formula; space group; case; functional; remark; result
underdense amorphous InGaZnO₄ of density 5.53 g/cm³; -; "O atom (bonded to 3 Ga; 2.57 Å from the defect) at an O vacancy (charge +2; the missing O was bonded to 2 Ga and 2 Zn; nearest metals Zn at 2.1 Å, Ga at 2.3 Å, Ga at 2.4 Å, Zn at 2.4 Å and Ga at 2.9 Å)"; r²SCAN; "not checked against measurements; a learned potential made the glass; without the cell's charged background, about 0.2 eV higher per unit of positive charge; with the core hole its sign may differ"; "O 1s binding energy shift in the initial-state approximation, relative to the O mean in the pristine film 1.37 eV; defect-induced initial-state shift in the O 1s binding energy of the same atom 0.89 eV"
gas-phase dissociation Ni(C2Me2)(CO)3 → Ni(CO)3 + MeC≡CMe; -; C2Me2: 2-butyne; r2SCAN-D4//ωB97X-D3(BJ); not checked against measurements; bond dissociation energy D_0 0.79 eV
wurtzite InN; P63mc; interstitial O; HSE06; "a lower state may be missing; a further charge may be stable; this method missed its lab check"; q_min (lowest stable charge state) 0.00 e
SiO₂(101)-supported Mo_3 (α-cristobalite phase, 2.4 –OSiMe3 and 2.4 –OH per nm² of surface); -; most stable structure that is 3D or stands on the surface; r2SCAN+rVV10; "may include a change of the surface itself; an atom lies within the surface"; "shortest Mo-Mo bond length in the cluster 2.08 Å; shortest bond length to surface H 2.20 Å; qB(cluster) 0.26 e; ms of the cluster (Hirshfeld, net) 1.8 μ_B; cluster–substrate binding energy excluding the relaxation of the detached cluster (positive = bound) 1.64 eV"
a-In–Ga–Zn–O with cation ratio In:Ga:Zn = 2:2:1; -; "O atom (bonded to 1 In and 2 Ga; 2.45 Å from the defect) at interstitial H (charge -1; as H on metal; nearest metals In at 1.7 Å, Ga at 2.5 Å, Ga at 2.6 Å, Zn at 3.2 Å and Ga at 3.3 Å)"; r²SCAN; "such values missed their lab check; a learned potential made the glass; usually not the lowest form at this charge; includes a lasting rearrangement of the glass"; "C_Q(¹⁷O) 5.72 MHz; quadrupolar asymmetry parameter ηQ 0.25"
O-adsorbed Al(111) (θ = 3.6 O/nm², initially adsorbate-free surface); -; 0.83 nm² slab cell; r2SCAN+rVV10; from a provisional projection; "pre-modification mean ICOHP of the Al-Al back bonds that survive, at surface Al that becomes bonded to 1 added O -1.97 eV; bond-averaged ICOHP for intact back bonds from surface Al with 1 added O to neighboring Al, after modification -1.74 eV"
the aqueous conversion of [Sn(C3H2O4)(OH)2(H2O)2] (octahedral, singlet, ligand bound by 2 carboxyl O) to [Sn(C3H3O4)(OH)3(H2O)2] (octahedral, singlet, ligand bound by 1 carboxyl O, protonated at carboxyl O); -; "balanced by liquid water; ligand, in any protonation state: malonate"; ωB97M-V/SMD//B3LYP-D4 with 12 explicit outer waters and a learned potential's vibrations; "not checked against measurements; unsure by about 10 kJ/mol"; standard ΔG at 25 °C 12.0 kJ mol⁻¹
GaAs (space group F-43m) doped with Ge to 1.4×10²¹ cm⁻³ (6.25% substitution of As); -; neutral dopants arranged periodically, fixed undoped r2SCAN cell, without spin-orbit interaction; HSE06 on r2SCAN geometries; this method missed its lab check; "Burstein–Moss shift ΔEBM (undoped host, rigid bands, same hole concentration) 0.652 eV; rigid-band optical mass of the undoped host at the same hole density 0.428 m_e; rigid-band unscreened plasma energy of the pristine host at equal hole density 2.10 eV"
GaAs; F-43m; ordered alloy with P on 1 of 4 As sites, neutral Ga4As3P cell of symmetry P-43m, in tension along [111], other stresses relaxed; r²SCAN; on a k-mesh that may miss the band edges; "calculated energy gap Eg at 12.5% elongation (top of the filled states to bottom of the empty states, vanishing if the solute adds free electrons or holes) 0.00 eV; calculated energy gap Eg at 15% elongation (top of the filled states to bottom of the empty states, vanishing if the solute adds free electrons or holes) 0.00 eV; calculated energy gap Eg at 17.5% elongation (top of the filled states to bottom of the empty states, vanishing if the solute adds free electrons or holes) 0.14 eV"
5-layer stack of BN in Ab Ca Ab Ca Ab stacking; -; stacking notation starts at the bottom, capitals mark anions; rev-vdW-DF2; not checked against measurements; "interlayer distance between the facing atomic planes of layers 1 and 2 from the bottom 3.269 Å; interlayer distance between the facing atomic planes of layers 2 and 3 from the bottom 3.259 Å; interlayer distance between the facing atomic planes of layers 3 and 4 from the bottom 3.259 Å; interlayer distance between the facing atomic planes of layers 4 and 5 from the bottom 3.269 Å"
(2×2)-O_fcc/Ir(111) at θ_O = 0.25; -; "O atom (in OH; bonded to H, and to 2 Ir of the surface; donating an H bond to O) of reacted H2O2 (split into 2 × OH (on Ir)), 0.98 nm⁻² coverage"; r2SCAN ΔSCF on r2SCAN+rVV10 geometries; "not checked against measurements; other products may be lower"; "O 1s binding energy shift vs. O bound to H and O in gaseous H₂O₂, after adding the work function of the adsorbate-free surface -5.06 eV; initial-state part of the O 1s shift (relative to O bonded to H and O in gaseous H2O2, after adding the adsorbate-free surface's work function) 0.04 eV; final-state (screening) part of the O 1s shift (relative to O bonded to H and O in gaseous H2O2, after adding the adsorbate-free surface's work function) -5.10 eV"
GaN(0001) with OH and H₂O coadsorbed in a 3:1 ratio and occupying all top-layer Ga sites; -; band of the O-H stretch of OH bonded to Ga (3 modes per cell), 1.0 nm² per periodic cell; PBEsol; "not checked against measurements; the slab has an unscreened polarization field; rough, from few k-points"; infrared intensity per cell, sum of the two in-plane polarizations 160 km/mol